clean (100)-oriented TiN surface, reaction [C4H11Si]* + Ru(tmm)(CO)3 → [C4H11Si]Ru(tmm)(CO)2* + CO (Ru(tmm)(CO)3 = tricarbonyl(trimethylenemethane)ruthenium) at a full inhibitor layer of butylsilane (bound by SiH3(nBu) → SiC4H11* + ½ H2; 5.6 per nm²), A = 1.78 nm², P = 10 Pa; transition-state theory on rev-vdW-DF2//r2SCAN+rVV10 (remark: not checked against measurements; from a constrained structure, not a true saddle; its electronic state is in doubt; other bonds change too; with estimated vibrations); log10 of the rate constant from the adsorbed state in s⁻¹ at 250 °C: -55.0
clean Cu(111) surface, reaction HfCp(OMe)3 → Hf(OMe)3* + C5H5* (HfCp(OMe)3 = (cyclopentadienyl)trimethoxohafnium) at a full inhibitor layer of butanethiol (bound by BuSH → C4H9S* + ½ H2; 6.1 per nm²), A = 1.48 nm², P = 10 Pa; transition-state theory on optB88-vdW//r2SCAN+rVV10 (remark: not checked against measurements; a structure isn't fully relaxed; a surface atom is drawn up, over an unknown barrier; from a constrained structure, not a true saddle; its electronic state is in doubt; with estimated vibrations); log10 of the rate constant from the adsorbed state in s⁻¹ at 250 °C: -26.8
bare Mo(110), reaction C4H7O* + H2 → C4H8O + H* at a full inhibitor layer of butanoic acid (bound by nPrCOOH → C4H7O* + O* + ½ H2; 3.9 per nm²), 1.54 nm² cell; r2SCAN+rVV10 (remark: the top comes before the co-reactant splits); Bader charge on the reacting C atom in the transition state: 0.04 e; Bader charge on the reacting O atom in the transition state: -1.11 e
clean Ru(0001) surface, reaction Ru(tmm)(CO)3 → C7H5O3Ru* + H* (by C-H scission; Ru(tmm)(CO)3 = tricarbonyl(trimethylenemethane)ruthenium) at a full inhibitor layer of FC6H4NH2 (bound by FC6H4NH2 → C6H5NF* + ½ H2; 2.5 per nm²), surface cell area 1.57 nm²; r2SCAN+rVV10 (remark: not checked against measurements; the top may be a constrained point on the way into the layer); transition-state energy referenced to the reactants at infinite separation: 0.80 eV; transition-state energy difference between the inhibited and uninhibited surfaces (inhibited − uninhibited, each at its best site): 4.43 eV
bare Pt(111), reaction Ru(cymene)(chd) → Ru(chd)* + cymene* (Ru(cymene)(chd) = (1,3-cyclohexadiene)(p-cymene)ruthenium), 1.07 nm² cell, gas at 10 Pa; transition-state theory on optB88-vdW//r2SCAN+rVV10 (remark: r2SCAN+rVV10 missed its lab check on sticking probabilities; crowded by its periodic images; from a constrained structure, not a true saddle; its electronic state is in doubt; the adsorbed molecule has a nearly broken bond; the product can fall back, so it assumes a further step that takes 1 s; with estimated vibrations); log10(net TOF / s⁻¹) at 150 °C, without competing reactions: 1.3; log10(net TOF / s⁻¹) at 250 °C, without competing reactions: 1.2; log10(net TOF / s⁻¹) at 350 °C, without competing reactions: 1.1; log10(net TOF / s⁻¹) at 450 °C, without competing reactions: 1.0
a-HfO2 with a surface OH coverage of 6.7 per nm², reaction [C4H10O3Si]H* + HfCl4 → [C4H10O3Si]HfCl3* + HCl at a full inhibitor layer of butyltrihydroxysilane (bound by Si(nBu)(OH)3 + OH* → SiC4H11O3* + H2O; 4.2 per nm²), A = 1.19 nm², P = 10 Pa; transition-state theory on ωB97M-V//r2SCAN+rVV10 (remark: not checked against measurements; from a constrained structure, not a true saddle; one patch of a glass that a learned potential made; the products lie above the transition state; the reference layer relaxed to a lower form; the separated products may be too high; with estimated vibrations); log10(net TOF / s⁻¹) at 150 °C, without competing reactions: -2.3; log10(net TOF / s⁻¹) at 250 °C, without competing reactions: -2.1; log10(net TOF / s⁻¹) at 350 °C, without competing reactions: -1.9
bare cubic TaN(100), distorted, reaction [C4H9O3P]H* + MoCl5 → [C4H9O3P]MoCl4* + HCl at a full inhibitor layer of butylphosphonic acid (bound by BuPO3H2 → PC4H10O3* + ½ H2; 5.2 per nm²), A = 1.54 nm², P = 10 Pa; transition-state theory on rev-vdW-DF2//r2SCAN+rVV10 (remark: not checked against measurements; each molecule is taken to wait as the bound ion; its electronic state is in doubt; the adsorbed precursor is ionized, so this holds only at about one per cell; the ideal slab's distortion is peculiar to this cell; with estimated vibrations); Arrhenius activation energy of the reaction from the adsorbed state at 400 °C: 2.98 eV; log10 of the rate constant from the adsorbed state in s⁻¹ at 400 °C: -11.9
OH/H-terminated Si(100)-(2×1) (one of each per dimer, all OH on the same side of the dimer row), tetrakis(dimethylamido)hafnium adsorbed on a full inhibitor layer of (dimethylamino)trimethylsilane (bound by SiMe3(NMe2) + H* → SiC3H9* + C2H7N; 3.4 per nm²), surface cell area 1.18 nm²; HSE06-D3(BJ)//r2SCAN+rVV10 (remark: not checked against measurements); energy of molecular adsorption, with negative values meaning bound: -0.62 eV
germanium (100) surface, 2×1 dimer reconstruction, with one hydrogen atom on each dimer atom, MoCl5 adsorbed, A = 1.28 nm², P = 10 Pa; transition-state theory on rev-vdW-DF2//r2SCAN+rVV10 (remark: not checked against measurements; an electron probably moves on adsorption); log10 of the equilibrium fractional coverage of the molecular (non-dissociated) precursor state at 250 °C, ignoring its reactions: -5.5
amorphous MoO3, OH coverage 4.1 nm⁻² (native MoOx model), reaction O-[C3H9Si]* + MoCl5 → O-MoCl4* + [C3H9Si]Cl at a full inhibitor layer of (dimethylamino)trimethylsilane (bound by SiMe3(NMe2) + H* → SiC3H9* + C2H7N; 2.7 per nm²), less one molecule per cell,, A = 1.46 nm², P = 10 Pa; transition-state theory on optB88-vdW//r2SCAN+rVV10 (remark: not checked against measurements; a product has no bond to the surface, and might desorb; a surface atom is drawn up, over an unknown barrier; its electronic state is in doubt; may be too low, as electrons probably enter the slab's coarsely sampled conduction band; one patch of a glass that a learned potential made; other bonds change too; with estimated vibrations); log10(net TOF / s⁻¹) at 250 °C, without competing reactions: -16.9; log10(net TOF / s⁻¹) at 400 °C, without competing reactions: -13.2; log10(net TOF / s⁻¹) at 550 °C, without competing reactions: -10.8
amorphous Si3N4 with 4.3 NH2 and 4.3 NH per nm², carrying the product of Mo(MeCp)(CO)2(NO) → Mo(MeCp)(CO)(NO)* + CO, H2 adsorbed, surface cell area 1.16 nm²; ωB97M-V//r2SCAN+rVV10 (remark: not checked against measurements; one patch of a glass that a learned potential made; the reference surface relaxed to a lower form; the slab has a lower form); energy of molecular adsorption, with negative values meaning bound: -0.11 eV
AlN(0001), with NH2 on three in four of the top Al atoms and NH3 on the rest, carrying the product of RuCpEt(CO)2 → Ru(C5H5)Et(CO)* + CO, reaction Ru(C5H5)Et(CO)* + H2 → RuHEt(CO)* + CpH, surface cell area 1.00 nm²; rev-vdW-DF2//r2SCAN+rVV10 (remark: not checked against measurements; the polar slab has an unscreened field; the precursor's own reaction is doubtful); activation barrier relative to the adsorbed state: 0.79 eV; transition-state energy referenced to the reactants at infinite separation: 0.69 eV; overall energy change of reaction from isolated reactants to isolated products: 1.23 eV
a-Al2O3 with a surface OH coverage of 7.2 per nm², (cyclopentadienyl)indium adsorbed on a full inhibitor layer of (dimethylamino)trimethylsilane (bound by SiMe3(NMe2) + H* → SiC3H9* + C2H7N; 2.7 per nm²), less one molecule per cell,, surface cell area 1.11 nm²; transition-state theory on r2SCAN+rVV10 (remark: not checked against measurements; one patch of a glass that a learned potential made; the slab has a lower form; with estimated vibrations); Arrhenius Ea for molecular desorption at 250 °C: 0.76 eV; log₁₀ of the Arrhenius prefactor for desorption of the intact molecule, in s⁻¹, at 250 °C: 16.1; lg(k_des/s⁻¹), molecular desorption, T = 150 °C: 7.1; lg(k_des/s⁻¹), molecular desorption, T = 250 °C: 8.8; lg(k_des/s⁻¹), molecular desorption, T = 350 °C: 10.0
amorphous SiO2 with 4.1 OH per nm², reaction [C8H18O3P]* + Ru(tmm)(CO)3 → [C8H18O3P]Ru(tmm)(CO)2* + CO (Ru(tmm)(CO)3 = tricarbonyl(trimethylenemethane)ruthenium) at a full inhibitor layer of octylphosphonic acid (bound by OctPO3H2 + OH* → PC8H18O3* + H2O; 4.1 per nm²), 1.45 nm² cell; HSE06-D3(BJ)//r2SCAN+rVV10 (remark: not checked against measurements; from a constrained structure, not a true saddle; one patch of a glass that a learned potential made; the slab has a lower form); transition-state energy referenced to the reactants at infinite separation: 4.13 eV; activation barrier relative to the adsorbed state: 4.68 eV
hydroxylated monoclinic ZrO2(-111), with 4.5 bridging OH per nm², carrying the product of O-H* + Ru(PhEt)(Et-chd) → O-Ru(PhEt)(Et-chd·H)*, H2 adsorbed, surface cell area 1.33 nm²; r2SCAN+rVV10; supercell dipole moment change due to adsorption, positive when the positive end points to the vacuum: 0.11 e Å; zero-point energy correction to the adsorption energy: 0.08 eV; entropy of adsorption in the harmonic approximation at 250 °C and 1 bar: -94 J/(mol K)
wurtzite CoO(0001) with 5.7 bridging OH per nm² (a model of cobalt's native oxide), carrying the product of Mo(CO)6 → Mo(CO)5* + CO, reaction Mo(CO)5* + H2 → Mo(CO)4(H2)* + CO, 1.40 nm² cell, gas at 10 Pa; transition-state theory on optB88-vdW//r2SCAN+rVV10 (remark: not checked against measurements; this method nearly closes the oxide's gap); Arrhenius activation energy for desorption of the gaseous product at 250 °C: 0.85 eV; 250 °C desorption rate constant of the gaseous product, as log10(k/s⁻¹): 8.0
Si0.5Ge0.5(100) surface with each dimer's Si bearing OH and its Ge bearing H, on alternate sides of the dimer row, Mo(CO)6 adsorbed, surface cell area 1.22 nm²; transition-state theory on HSE06-D3(BJ)//r2SCAN+rVV10 (remark: not checked against measurements; one random arrangement of the alloy); Arrhenius Ea for molecular desorption at 250 °C: 0.58 eV; lg(k_des/s⁻¹), molecular desorption, T = 150 °C: 10.0; lg(k_des/s⁻¹), molecular desorption, T = 250 °C: 11.4; lg(k_des/s⁻¹), molecular desorption, T = 350 °C: 12.3; lg(k_des/s⁻¹), molecular desorption, T = 450 °C: 12.9
bare W(110), reaction Hf(MeCp)2Me(OMe) → Hf(MeCp)2(OMe)* + Me* (Hf(MeCp)2Me(OMe) = methoxo(methyl)bis(methylcyclopentadienyl)hafnium) at a full inhibitor layer of butanethiol (bound by BuSH → C4H9S* + ½ H2; 6.1 per nm²), less one molecule per cell,, 1.48 nm² cell, gas at 10 Pa; transition-state theory on optB88-vdW//r2SCAN+rVV10 (remark: not checked against measurements; from a constrained structure, not a true saddle; the final products' energy is unknown; the reference layer relaxed to a lower form; with estimated vibrations); log10(net TOF / s⁻¹) at 150 °C, without competing reactions: -61.6; log10(net TOF / s⁻¹) at 250 °C, without competing reactions: -50.8; log10(net TOF / s⁻¹) at 350 °C, without competing reactions: -43.5
clean Co(0001) surface, reaction C4H7O* + H2O → butanal + OH* at a full inhibitor layer of butanal (bound by butanal → C4H7O* + ½ H2; 6.1 per nm²), A = 1.47 nm², P = 10 Pa; transition-state theory on r2SCAN+rVV10 (remark: this method missed its lab check on layers' densities and losses; a higher saddle may lie on the way; other bonds change too); log10(net TOF / s⁻¹) at 150 °C, without competing reactions: -13.5; log10(net TOF / s⁻¹) at 250 °C, without competing reactions: -10.9; log10(net TOF / s⁻¹) at 350 °C, without competing reactions: -9.0; log10(net TOF / s⁻¹) at 450 °C, without competing reactions: -7.7